DFT results

compound & method & valence-band offset (BaTiO3 minus CuInS2) [eV] & conduction-band offset (BaTiO3 minus CuInS2) [eV] \\
\hline
rhombohedral BaTiO3(11-20)/tetragonal CuInS2(110) & r2SCAN+rVV10 with HSE06 band edges & -2.47 & 0.01 \\